Computed values

According to r2SCAN+rVV10, the reaction SiH2CH3* → SiH(CH3)* + H* (decomposition of an adsorbed fragment; the group's H moves to a surface Ge atom that is three or more bonds from its site, and its Si atom bonds to a surface Ge atom that is two bonds from its site) at the two atoms of one dimer (Ge-SiH2CH3 and Ge-H) on otherwise adsorbate-free Si(001)-(2×1) capped by one monolayer of Ge (2.36 nm² surface cell) (remark: the saddle may be that of another motion) has a d(H–Ge) at the TS (bond formed) of 1.56 Å, a d(Si–Ge) at the TS (bond formed) of 4.11 Å, a TS bond length of the Si–H bond that is cleaved of 3.21 Å and a lower bound on the imaginary frequency of the transition state of 56 cm⁻¹. At the r2SCAN+rVV10 level, the reaction SiH2* → SiH* + H* (decomposition of an adsorbed fragment; the group's H moves to a surface Ge atom that is two bonds from its site) bridging the two atoms of one dimer (Ge and Ge) on otherwise clean Ge(001)-2×1, strained by −3.0% in its plane (2.41 nm² cell) (remark: the surface rearranged as it relaxed) shows a d(H–Ge) at the TS (bond formed) of 1.72 Å, a TS bond length of the Si–H bond that is cleaved of 2.09 Å and a lower bound on the imaginary frequency of the transition state of 812 cm⁻¹.